- CaLa(O2)2F (Cm, monoclinic): HSE06 ω_max(Γ) in HSE06 without LO-TO splitting 998 cm-1, Raman scattering efficiency of the strongest peak above 50 cm⁻¹ (HSE06) 79.1 10⁻⁹ per cm and steradian, total Raman dS/dΩ (HSE06, non-LO modes with ω > 50 cm⁻¹) 259.4 10⁻⁹ per cm and steradian, area of the dominant Raman line normalised to that of the whole spectrum, from the HSE06 hybrid functional 30 %
- lutetium scandate (R-3, rhombohedral): HSE06+D3 ω_max(Γ) in HSE06 without LO-TO splitting 654 cm-1, HSE06 IR intensity ratio I_max/ΣI 35 %, HSE06 integrated intensity of the strongest infrared band 1655 km/mol per formula unit, ΣI_IR/V (all modes, HSE06) 76.60 km/mol per Å³
- tin(II) sulfide (Pnma, orthorhombic): HSE06+D3 ω_max(Γ) in HSE06 without LO-TO splitting 290 cm-1, HSE06 IR intensity ratio I_max/ΣI 37 %, HSE06 integrated intensity of the strongest infrared band 681 km/mol per formula unit, ΣI_IR/V (all modes, HSE06) 39.81 km/mol per Å³
- Li2Ba3Zr(PO4)4 (P-3, trigonal): HSE06 ω_max(Γ) in HSE06 without LO-TO splitting 1210 cm-1, HSE06 integrated intensity of the strongest infrared band 6331 km/mol per formula unit, ΣI_IR/V (all modes, HSE06) 53.19 km/mol per Å³, HSE06 IR intensity ratio I_max/ΣI 32 %, wavenumber of the most intense infrared band calculated with HSE06 989 cm-1
- potassium hydride (Cmcm, orthorhombic): HSE06 ω_max(Γ) in HSE06 without LO-TO splitting 632 cm-1, HSE06 integrated intensity of the strongest infrared band 1034 km/mol per formula unit, ΣI_IR/V (all modes, HSE06) 67.75 km/mol per Å³, HSE06 IR intensity ratio I_max/ΣI 35 %
- MoSi2-type OsAl2: HSE06 ω_max(Γ) in HSE06 without LO-TO splitting 478 cm-1, HSE06 integrated intensity of the strongest infrared band 1787 km/mol per formula unit, ΣI_IR/V (all modes, HSE06) 59.05 km/mol per Å³, HSE06 IR intensity ratio I_max/ΣI 74 %, wavenumber of the most intense infrared band calculated with HSE06 256 cm-1
- yttrium borate (P2_12_12_1, orthorhombic): HSE06+D3 ω_max(Γ) in HSE06 without LO-TO splitting 1408 cm-1, HSE06 IR intensity ratio I_max/ΣI 26 %, HSE06 integrated intensity of the strongest infrared band 1163 km/mol per formula unit, ΣI_IR/V (all modes, HSE06) 76.75 km/mol per Å³, wavenumber of the most intense infrared band calculated with HSE06 1231 cm-1
- La2HfO2N2 (Pbam, orthorhombic): HSE06 ω_max(Γ) in HSE06 without LO-TO splitting 654 cm-1
- Tl4RuF6 (R-3c, rhombohedral): HSE06 ω_max(Γ) in HSE06 without LO-TO splitting 402 cm-1, HSE06 integrated intensity of the strongest infrared band 598 km/mol per formula unit, ΣI_IR/V (all modes, HSE06) 10.30 km/mol per Å³, HSE06 IR intensity ratio I_max/ΣI 26 %, wavenumber of the most intense infrared band calculated with HSE06 366 cm-1
- MgHf2N2S2 (R-3m): HSE06 ω_max(Γ) in HSE06 without LO-TO splitting 614 cm-1, HSE06 integrated intensity of the strongest infrared band 4050 km/mol per formula unit, ΣI_IR/V (all modes, HSE06) 72.82 km/mol per Å³, HSE06 IR intensity ratio I_max/ΣI 53 %, wavenumber of the most intense infrared band calculated with HSE06 525 cm-1
- InSbS (Pbam, orthorhombic): HSE06+D3 ω_max(Γ) in HSE06 without LO-TO splitting 311 cm-1, HSE06 IR intensity ratio I_max/ΣI 39 %, HSE06 integrated intensity of the strongest infrared band 354 km/mol per formula unit, ΣI_IR/V (all modes, HSE06) 11.36 km/mol per Å³, wavenumber of the most intense infrared band calculated with HSE06 250 cm-1
- InAsS (Pnma, orthorhombic): HSE06 (remark: relaxed again to a c axis 8% longer than its try's) ω_max(Γ) in HSE06 without LO-TO splitting 333 cm-1, HSE06 integrated intensity of the strongest infrared band 248 km/mol per formula unit, ΣI_IR/V (all modes, HSE06) 10.72 km/mol per Å³, HSE06 IR intensity ratio I_max/ΣI 30 %, wavenumber of the most intense infrared band calculated with HSE06 256 cm-1
- SbICl2 (Pnma): HSE06+D3 ω_max(Γ) in HSE06 without LO-TO splitting 340 cm-1, HSE06 IR intensity ratio I_max/ΣI 40 %, HSE06 integrated intensity of the strongest infrared band 258 km/mol per formula unit, ΣI_IR/V (all modes, HSE06) 5.16 km/mol per Å³, wavenumber of the most intense infrared band calculated with HSE06 282 cm-1